Simulation summary

SrLuNi$_{4}$O$_{7}$ in No. 36 was studied in PBE+U, where its largest atomic spin magnetic moment equals 2.050 μ_B.